Within r2SCAN+rVV10, TiIr3(111) [Pm-3m]/Sr3V2O8(0001) [R-3m] is found to have a minimum distance across the interface d_min of 2.01 Å and an interfacial dipole of 3.73 eV. Within r2SCAN+rVV10, NiSb2(010) [Pnnm]/CaSc2O4(001) [Pnma] (remark: this method failed a lab check: work of separation) is found to have a work of separation of 0.78 J m⁻².